Simulation summary

Within HSE06 on r2SCAN geometries, a Ga atom (bonded to 5 O at 1.86 to 2.25 Å) in InGaZnO4 (amorphous, low density, 5.24 g/cm³) (defect-free, quenched sample 2) (remark: such values missed their lab check; a learned potential made the glass) is found to have a gallium-71 quadrupolar coupling C_Q of -11.2 MHz.

Within RPBE ΔSCF on r2SCAN+rVV10 geometries, a surface W atom (bonded to 10 W, and to Cl and Mo of the adsorbate; 0.1 Å above the adsorbate-free surface's top heavy atom; one of 2 alike) beside reacted MoCl5 (split into Cl2Mo (on W) and 3 × Cl (on W)) on bare (110)-oriented tungsten surface (coverage 0.88 per nm²) (remark: its lab check passed, but had no case like this; other products may be lower) is found to have a binding energy of the W 4f7/2 photoemission line (zero at the Fermi level, calibrated using one measured line) of 31.38 eV and a XPS chemical shift of W 4f7/2 from the substrate component of -0.01 eV.

Within DFT (PBEsol), P21/c ZrO2 co-doped with 12.5% Y and 6.25% Ge on the cation sublattice, charge-compensated by vacancies on 3.12% of O sites (stress-free, one quasi-random Zr26Y4Ge2O62 cell) (remark: not checked against measurements) is found to have a shortest axis of the pseudocubic unit cell of 5.152 Å, an intermediate-length cell edge in the pseudocubic setting of 5.183 Å and a pseudocubic long-axis length of 5.352 Å.

The reaction [C5H7O2]* + Hf(NMe2)4 → NMe2* + [C5H7O2]Hf(NMe2)3* (Hf(NMe2)4 = tetrakis(dimethylamido)hafnium) at a full inhibitor layer of acetylacetone (enol) (bound by Hacac + OH* → C5H7O2* + H2O; 3.3 per nm²) on amorphous HfO2 with 6.7 OH per 100 Å² of surface (1.19 nm² cell) was studied in r2SCAN+rVV10 (remark: not checked against measurements; from a constrained structure, not a true saddle; one patch of a glass that a learned potential made), where its apparent activation energy relative to the separated reactants equals 1.23 eV and its activation energy Ea referenced to the adsorbed state equals 1.97 eV.

An ordered monolayer of the thiol C4H10S (R-SH → RS* + ½ H2, R = butyl) on bare (110)-oriented tantalum surface was studied in r2SCAN+rVV10 on rev-vdW-DF2 geometries (remark: not checked against measurements; a small difference, which magnifies errors), where its ΔE_rxn per additional molecule for a coverage change from 3.72 to 4.35 nm⁻² (exothermic if negative) equals -2.8 eV and its ΔE_rxn per additional molecule for a coverage change from 4.35 to 5.21 nm⁻² (exothermic if negative) equals -2.3 eV.

Intact adsorbed CF2 on bare (111)-oriented rhodium surface (coverage 1.01 per nm²) was studied in r2SCAN on r2SCAN+rVV10 geometries, where its work function of the adsorbate-covered surface equals 5.39 eV.

The reaction Hf(NMe2)4 → C8H23HfN4* + H* (by C-H scission; Hf(NMe2)4 = tetrakis(dimethylamido)hafnium) at a full inhibitor layer of bis(dimethylamino)dimethylsilane (bound by SiMe2(NMe2)2 → SiC6H17N2* + ½ H2; 1.2 per nm²), less one molecule per cell, on Pt (111), bare (1.67 nm² cell, gas at 10 Pa) was studied in transition-state theory on r2SCAN+rVV10 (remark: not checked against measurements; assumes that the H is carried off; with estimated vibrations), where its log10 of the net rate per site in s⁻¹ at 150 °C, ignoring competing reactions equals 1.4, its log10 of the net rate per site in s⁻¹ at 250 °C, ignoring competing reactions equals 3.5 and its log10 of the net rate per site in s⁻¹ at 350 °C, ignoring competing reactions equals 4.0.

The reaction Si2H6(g) → Si2H5* + H* (dissociative adsorption) at the two atoms of one dimer (bare Si and bare Si) on clean Si(001)-2×1 (2.36 nm² cell) was studied in transition-state theory on HSE06-D3(BJ)//r2SCAN+rVV10 (remark: r2SCAN+rVV10 missed its lab check on barriers), where its log10 of the rate constant in s⁻¹ from the adsorbed state at 1000 °C equals 10.8.

The reaction Mo(NtBu)2(NMe2)2 → Mo(NtBu)2(NMe2)* + NMe2* (Mo(NtBu)2(NMe2)2 = bis(tert-butylimido)bis(dimethylamido)molybdenum) at a full inhibitor layer of bis(dimethylamino)dimethylsilane (bound by SiMe2(NMe2)2 → SiC6H17N2* + ½ H2; 2.0 per nm²) on Mo (110), bare (1.54 nm² cell) was studied in rev-vdW-DF2//r2SCAN+rVV10 (remark: not checked against measurements; a product has no bond to the surface, and might desorb; the inhibitors move aside, over an unknown barrier), where its ΔEr for forming the adsorbed products from the non-interacting reactants equals 0.05 eV.

Sn in the Σ = 5 (210) symmetric tilt boundary of fcc Ir, tilt axis [001] (substituting for Ir, 6.05 solute atoms per nm²) was studied in PBEsol with spin–orbit coupling + Landauer transport (remark: the same calculation in r2SCAN missed its lab check on pure metals' clean boundaries; may not be converged), where its change in specific resistance relative to the clean grain boundary equals 0.473 fΩ m², its specific resistance equals 0.970 fΩ m², its mean electron reflection probability equals 65.5 % and its areal Landauer conductance equals 0.6755 ×10¹⁵ S/m².

the elementary step SiF* → F* + Si* on C54-TiSi2(111) with Si termination was studied in RPBE//rev-vdW-DF2 (remark: the surface itself rearranges), where its activation energy from the adsorbed reactant equals 0.88 eV.

An I atom (in ISi; bonded to Si) of reacted SiI4 (split into ISi (on O and Ru) and 3 × I (on Ru)) on Ru(0001)-(2×2) with 0.25 ML of O in hcp sites (coverage 0.99 per nm²) was studied in r2SCAN ΔSCF on r2SCAN+rVV10 geometries (remark: its lab check passed, but had no case like this; other products may be lower), where its binding energy of the I 3d5/2 photoemission line (zero at the Fermi level, calibrated using one measured line) equals 619.45 eV.

Within rev-vdW-DF2//r2SCAN+rVV10, SiH2I2 on low-cristobalite SiO2(101) with OSiMe3 and OH densities of 2.4 and 2.4 per nm², respectively (coverage 0.61 per nm², intact) (remark: not checked against measurements; one of several forms of this termination) is found to have a binding energy to the surface (negative if bound) of -0.41 eV.

Within ωB97M-V/SMD//B3LYP-D4, Ge–Ge bond cleavage by water in the Ge cluster model GeH(GeH3)(OH)-GeH3 in the aqueous phase (3 further explicit waters, in pure water, an alternative to the lowest path found, direct path with no adduct) (remark: this method missed its lab check; the vibrations don't confirm a saddle; ωB97M-V's barriers for Ge and SiGe are far above those from measured etch rates) is found to have a Δ‡G at 25 °C (greatest increase from the reactants or any preceding local minimum) of 142.9 kJ/mol.

Within HSE06 ΔSCF on r2SCAN+rVV10 geometries, a Cl atom (in ClMoO2; bonded to Mo, and to Ga of the surface) of the adsorbed product of the step MoO2Cl2 → MoO2Cl* + Cl* on clean (010) surface of β-Ga2O3 (coverage 0.73 per nm²) (remark: not checked against measurements; the surface is metastable, as it has a lower form; the product may have lower forms) is found to have a Cl 2p3/2 core-level shift with respect to Mo-bound Cl in gaseous MoO2Cl2 of -1.41 eV.

CH3C(CH2)OH(a) → CH3C(CH)OH(a) + H(a) on the Ni(111) facet was studied in r2SCAN+rVV10//rev-vdW-DF2 (remark: the same calculation in rev-vdW-DF2 missed its lab check), where its activation energy from the adsorbed reactant equals 0.41 eV and its ETS relative to the gas-phase reactant equals -0.87 eV.

Within r2SCAN meta-GGA, the C11b MoSi2(110) / 7.1 N atoms per nm² / C11b MoSi2(110) junction (listed from the bottom up, close-packed rows parallel) (remark: this method missed its lab check; an idealized interface) is found to have a smallest work of separation among the possible fracture planes of 2.74 J m⁻².

Within r2SCAN meta-GGA, an isolated 0.99 nm thick (110) slab of copper dialuminide (I4/mcm, #140) (9 atomic layers, both faces Al-terminated and cut 1.35 Å above the next Al layer, with 4.9 O atoms/nm² adsorbed in an ordered layer on the top face) is found to have a geometry-optimised interlayer separation (layers 1 and 2 from the top) of 1.529 Å, a geometry-optimised interlayer separation (layers 2 and 3 from the top) of 0.571 Å and a geometry-optimised interlayer separation (layers 3 and 4 from the top) of 0.870 Å.

Sn on In's site next to interstitial F in bixbyite In2O3 (Ia-3) (charge 0, on the In site with 6 O at 2.18 Å, atom: F with 4 In at 2.20 to 2.52 Å and 6 O at 2.44 to 2.61 Å, part of the defect) was studied in HSE06 ΔSCF on r2SCAN geometries (remark: such values missed their lab check, which had only other elements), where its ΔEB(F 1s) relative to F_O (q = +1) equals -1.83 eV.

Within r2SCAN on r2SCAN+rVV10 geometries, an unsupported 4-cation-layer (001) slab cleaved from ferroelectric o-Hf0.5Zr0.5O2 (Pca21) (polar axis c, Hf and Zr in alternate planes, with 1 × (OH⁻ added on the positive face and H⁺ added on the negative face) per 26 Å² cell) (remark: not checked against measurements; sensitive to the arrangement of H) is found to have an E_vac at the face with positive polarisation charge referenced to E_vac at the face with negative polarisation charge of 0.05 eV.

Within PBEsol on r2SCAN+rVV10 geometries, a zero-bias junction of w-AlN(0001) with O-terminated IrO2(101) on both sides (8 cation planes thick, rutile IrO2 strained to fit the film, single domain) (remark: the same calculation in r2SCAN+rVV10 missed its lab check; an electrode reconstructed; an interface reacted; includes any change in the interface's bonding) is found to have a ΔΦB for electrons (P away from electrode − P toward electrode) of 0.33 eV.

Within B2GP-PLYP-D3(BJ)//ωB97X-D3(BJ), gaseous [CuH]2 (name: copper monohydride dimer) (remark: not checked against measurements) is found to have an adiabatic ionization energy (AIE) including structural rearrangement of the cation of 7.84 eV, a vertical electron affinity of 1.32 eV, an EA_ad of 1.37 eV and a first VDE of the corresponding monoanion of 1.47 eV.

parkerite-type Bi2Pd3Se2 (r2SCAN structure, axes c < b < a) was studied in r2SCAN meta-GGA, where its average Fermi velocity equals 6.47 ×10⁵ m/s.

Within HSE06 hybrid DFT, C on N's site next to interstitial H in wurtzite AlN (P63mc) (charge +1, spin 1/2, about Cs symmetry, nucleus: C with 1 H at 1.10 Å and 4 Al at 2.00 to 2.22 Å, part of the defect and with the most spin) is found to have an isotropic ¹³C hyperfine coupling constant of 39.6 MHz, a dipolar part of the ¹³C hyperfine interaction, (A∥ − A_iso)/2 of 55.3 MHz, a local spin population from Voronoi analysis of 0.558 electrons, a PAW-sphere s spin population of the atom of 0.016 electrons and an atomic p spin population ρp (PAW sphere) of 0.308 electrons.

Within r2SCAN meta-GGA, a Zn atom (bonded to 4 O; 3.98 Å from the defect) at interstitial H (charge -1; as H on metal; nearest metals Ga at 1.5 Å, Zn at 2.6 Å, Ga at 3.0 Å, Ga at 3.0 Å and Ga at 3.1 Å) in non-crystalline In–Ga–Zn oxide with [In]:[Ga]:[Zn] = 1:3:2 (remark: not checked against measurements; a learned potential made the glass; usually not the lowest form at this charge; without the cell's charged background, about 0.2 eV higher per unit of positive charge; with the core hole its sign may differ) is found to have an initial-state Zn 1s core-level shift (CLS) from the mean Zn binding energy in the defect-free film of -0.30 eV and an initial-state Zn 1s core-level shift (CLS) from the same atom's binding energy in the pristine structure of -0.07 eV.

Within optB88-vdW//r2SCAN+rVV10, the reaction [C2H5O]* + Ru(EtCp)2 → EtCp* + [C2H5O]Ru(EtCp) (Ru(EtCp)2 = bis(ethylcyclopentadienyl)ruthenium) at a full inhibitor layer of ethanol (bound by EtOH + OH* → C2H5O* + H2O; 4.1 per nm²), less one molecule per cell, on amorphous TiO2 with 4.1 OH per 100 Å² of surface (1.46 nm² cell) (remark: not checked against measurements; one patch of a glass that a learned potential made; the separated products may be too high) is found to have an overall reaction energy, separated reactants to separated products of 2.22 eV.

Within r2SCAN+rVV10//rev-vdW-DF2, cyclo[C(CH2CH3)CH2CH2CH2CH]* → cyclo[C(CH2CH3)CH2CH2CHCH]* + H* on Al/Ni-terminated NiAl(110) (remark: the same calculation in rev-vdW-DF2 missed its lab check) is found to have an activation energy from the adsorbed reactant of 1.09 eV and an ETS relative to the gas-phase reactant of 0.35 eV.

Within HSE06-D3//r2SCAN+rVV10, Zr(NEtMe)4 adsorbed on bare monoclinic ZrO2(-111) (coverage 0.75 per nm², intact) (remark: not checked against measurements) is found to have a binding energy to the surface (negative if bound) of -3.94 eV.

Within r2SCAN+rVV10, SiH2Cl2/α-Al2O3(0001) (clean surface) (coverage 0.73 per nm², intact) (remark: at best metastable, as a reacted form is lower in r2SCAN+rVV10) is found to have a slab deformation energy of 0.30 eV, an adsorbate deformation energy of 0.12 eV, a ΔE_int of the deformed adsorbate and slab of -1.35 eV, a nonlocal correlation contribution to the adsorption energy (dispersion) of -0.32 eV, a ΔZPE of adsorption of 0.02 eV and a highest harmonic wavenumber of the adsorbate of 2330 cm-1.

the reaction Ti(cyclo[CCHCHCHCH])* → Ti* + cyclo[CCHCHCHCH]* on Al-terminated γ-TiAl(110) was studied in harmonic transition-state theory on rev-vdW-DF2 (remark: this method missed its lab check on barriers), where its 200 °C forward rate constant, log10(k/s⁻¹) equals -9.7, its 300 °C forward rate constant, log10(k/s⁻¹) equals -5.7, its 400 °C forward rate constant, log10(k/s⁻¹) equals -2.9 and its log10 of the backward rate constant in site⁻¹ s⁻¹ at 300 °C and unit coverages equals 9.0.

Within rev-vdW-DF2, the hydrogen transfer step MeC(NiPr)2* + H2O* → MeC(NiPr)(NHiPr)* + OH* on Cu(111) (HiPr-amd: N,N'-diisopropylacetamidine, iPr-amd: N,N'-diisopropylacetamidinate) (remark: this method missed its lab check) is found to have a reaction barrier referenced to the separately adsorbed reactants of 0.15 eV.

Within r2SCAN-D4/SMD//B3LYP-D4, H3PO4-mediated Si–Ge bond hydrolysis in Si(GeH3)(OH)2–GeH3 (SiGe cluster model) in water (3 further explicit waters, etchant at 1 mol/L, associative path) (remark: this method missed its lab check) is found to have a Gibbs free energy change from the separated reactants to the product complex at 25 °C of -76.5 kJ/mol.